At the r2SCAN+rVV10 level, the band of the skeletal bend at C bonded to O and Ru (mixed with the skeletal bend at Ru bonded to seven C and O; skeletal bend at CH bonded to two C and Ru; the highest in wavenumber of 3 such; 2 modes per cell) at the reacting site after the step O-H* + RuCpEt(CO)2 → O-Ru(C5H5)(CO)2* + C2H6 on SiO2(101) (α-cristobalite, 4.9 single silanols/nm²) (lateral cell size 1.6 nm²) (remark: not checked against measurements; the product may have lower forms) shows an I_IR per cell (E ⊥ surface) of 20 km/mol.